r²SCAN predicts that Ba3CaTc2O9 (#164) has a CBM effective mass of 1.80 m₀.

r²SCAN gives NaCaGeO3(OH) (#4) a CBM effective mass of 0.45 m₀.

r²SCAN+U gives CaAgCrF6 (#163) a CBM effective mass of 3.20 m₀.

r²SCAN+U gives FrNiNbO2F4 (#5) a CBM effective mass of 2.00 m₀.

r²SCAN gives Bi2O2S (#58) a CBM effective mass of 0.23 m₀.

r²SCAN gives Li6NICl2 (#12) a CBM effective mass of 0.44 m₀.

r²SCAN+rVV10 predicts that Cs4CuSb2Cl12 layered double perovskite has a CBM effective mass of 1.40 m₀.

r²SCAN+U predicts that SrZnVF6 (#149) has a CBM effective mass of 0.57 m₀.

r²SCAN gives TmVO4 (I41/amd) a CBM effective mass of 1.20 m₀.

r²SCAN predicts that RbNaTeO4 (#173) has a CBM effective mass of 0.64 m₀.

r²SCAN+rVV10 gives Sr(NH3)2Cl2 (#12) a CBM effective mass of 0.48 m₀.

r²SCAN+rVV10 gives BaAg2Se2 (#15) a CBM effective mass of 0.27 m₀.

r²SCAN+rVV10 predicts that HoInSnCl6 (#149) has a CBM effective mass of 1.60 m₀.

r²SCAN predicts that Rb2TlF3 (C2/m) has a CBM effective mass of 0.75 m₀.

r²SCAN+U gives Sr7Mn4O13 (#14) a CBM effective mass of 9.40 m₀.

r²SCAN gives CaZn3(CO3)4 (#155) a CBM effective mass of 1.00 m₀.

r²SCAN predicts that Fr2SrNb2O7 (C2/m) has a CBM effective mass of 0.62 m₀.

r²SCAN+rVV10 predicts that NaMnScTe3 (#63) has a CBM effective mass of 1.40 m₀.

r²SCAN gives CuCrZrS4 (#10) a CBM effective mass of 0.40 m₀.

r²SCAN+rVV10 predicts that Rb2PtTe2 (Immm) has a CBM effective mass of 0.49 m₀.

r²SCAN+rVV10 gives K3Ta2AsSe11 (#9) a CBM effective mass of 1.30 m₀.

r²SCAN+rVV10 gives NaBiTeS (#160) a CBM effective mass of 0.22 m₀.

r²SCAN gives LiNbO3 (Pbcm) a CBM effective mass of 0.79 m₀.

r²SCAN gives Nd4MnOSe6 (#186) a CBM effective mass of 2.50 m₀.

r²SCAN predicts that K3Ag(SCN)4 (P21/c) has a CBM effective mass of 1.30 m₀.

r²SCAN+rVV10 gives MgCdSn2P4 (#82) a CBM effective mass of 0.14 m₀.

r²SCAN gives SrHg2O2Cl2 (#14) a CBM effective mass of 0.47 m₀.

r²SCAN gives CsH2ClF8 (#2) a CBM effective mass of 7.10 m₀.

r²SCAN predicts that CuMg2O3 (#12) has a CBM effective mass of 2.10 m₀.

r²SCAN gives Hg2WO4 (#15) a CBM effective mass of 0.61 m₀.

r²SCAN+U predicts that Tl2WCl2F4 (#12) has a CBM effective mass of 16.00 m₀.

r²SCAN+rVV10 gives C7H7Br (#4) a CBM effective mass of 3.50 m₀.